amorphous Al2O3 with 7.2 OH groups/nm², surface Al atom (bonded to 5 O; 2.0 Å below the adsorbate-free surface's top heavy atom) beside reacted Ta(NMe2)5 (turned into C10H31N5Ta (with H from the slab, on O)), coverage = 0.45/nm2; HSE06 ΔSCF on r2SCAN+rVV10 geometries (remark: its lab check passed, but had no case like this; one small patch, and a learned potential made the glass; the surface is metastable, as it has a lower form; other products may be lower); ΔEB(Al 2p3/2) relative to the substrate line: 0.40 eV